DFT results

Calculations on delafossite silver gallate (space group R-3m) (under biaxial strain of +2.25% in the (0001) plane) with r2SCAN meta-GGA yield an average electron effective mass of 0.34 m_0.

With AK13, we obtain for RbK4CuAs2 (space group R-3m) (on the lattice of RbK4CuSb2) an average electron effective mass of 0.48 m_0.

Calculations on CFI<sub>3</sub> (space group Pnma) with rVV10 (remark: doubtful) yield an average electron effective mass of 1.55 m_0.

Calculations on indium(II) sulfide (space group P6<sub>3</sub>/mmc) with HSE06+D3(BJ) yield an average electron effective mass of 0.18 m_0. In experiments on InS (orthorhombic, Pnnm), the electron mass is 0.4 m_e.

Calculations on C<sub>14</sub>H<sub>8</sub>N<sub>2</sub>Se<sub>3</sub> (space group Pca2<sub>1</sub>) with HSE06+D3 yield an average electron effective mass of 2.74 m_0.

Calculations on GaInMgO<sub>4</sub> (space group R3m) with DFT (PBEsol) yield an average electron effective mass of 0.24 m_0.

With r2SCAN+D3(BJ)-ATM, we obtain for C<sub>18</sub>H<sub>10</sub>Cl<sub>2</sub>O<sub>2</sub>S<sub>2</sub> (space group P-1) (remark: doubtful) an average electron effective mass of 5.65 m_0.

Calculations on KLiSn4Cl10 (space group I422) with r2SCAN meta-GGA (remark: doubtful: the result may have an error that comes from the set-up or the analysis) yield an average electron effective mass of 0.54 m_0.

Calculations on Mg<sub>5</sub>Se<sub>3</sub>Te<sub>3</sub>Zn (space group P3m1) (under biaxial strain of -1.5% in the (11-20) plane) with HLE17 yield an average electron effective mass of 0.23 m_0.

With r2SCAN meta-GGA, we obtain for CdHgS<sub>4</sub>Zn<sub>2</sub> (space group I-4) an average electron effective mass of 0.15 m_0.

Calculations on InGaS3 (space group Cmc21) with rev-vdW-DF2 yield an average electron effective mass of 0.19 m_0.

With DFT (PBEsol), we obtain for Mg<sub>2</sub>Se<sub>4</sub>Sn (space group I-42m) an average electron effective mass of 0.22 m_0.

Calculations on Hg<sub>3</sub>Mg<sub>5</sub>S<sub>7</sub>Se (space group P3m1) (under biaxial strain of -1% in the (0001) plane) with rSCAN yield an average electron effective mass of 0.20 m_0.

Calculations on MgIn2HfO6 (space group R-3) (-1.5% uniaxial strain along [1-100], other dimensions held) with optB88-vdW yield an average electron effective mass of 0.34 m_0.

Calculations on C<sub>2</sub>N<sub>4</sub>O<sub>4</sub>S<sub>3</sub> (space group C2/c) (at a pressure of 1.5 GPa) with optB88-vdW yield an average electron effective mass of 3.11 m_0.

Calculations on Tl2SnF2Cl4 (space group C2/m) (-2% biaxial strain in the (001) plane) with vdW-DF-cx yield an average electron effective mass of 0.80 m_0.

Calculations on BiF<sub>6</sub>Tl (space group Fm-3m) (+1.2% [001] uniaxial strain) with HLE17 yield an average electron effective mass of 0.51 m_0.

With rev-vdW-DF2, we obtain for Ca<sub>2</sub>H<sub>2</sub>O<sub>3</sub> (space group P-3m1) (-1.6% [11-20] uniaxial strain) an average electron effective mass of 0.52 m_0.

Calculations on Cl<sub>6</sub>PbSr (space group R-3m) (lattice fixed to that of SrPtCl<sub>6</sub>) with DFT-LDA yield an average electron effective mass of 0.18 m_0.

Calculations on C<sub>4</sub>H<sub>12</sub>I<sub>4</sub>N<sub>2</sub> (space group P-1) (at a pressure of 3 GPa) with PBEsol+D3(BJ) (remark: doubtful) yield an average electron effective mass of 1.24 m_0.

With DFT-LDA, we obtain for Ce<sub>2</sub>HfO<sub>6</sub> (space group P-3m1) (-3% [0001] uniaxial strain) (remark: doubtful) an average electron effective mass of 3.69 m_0.

Calculations on monoclinic lanthanum orthoniobate (sheared by +0.75% between the [100] and [010] axes) with r2SCAN meta-GGA (remark: doubtful) yield an average electron effective mass of 1.33 m_0.

With r2SCAN meta-GGA, we obtain for N<sub>12</sub>P<sub>6</sub>SZn<sub>4</sub> (space group I-43m) (-1.5% [111] uniaxial strain) an average electron effective mass of 0.90 m_0.

Calculations on carbon bisulfide (space group Pnma) with DFT-LDA (remark: doubtful) yield an average electron effective mass of 1.43 m_0.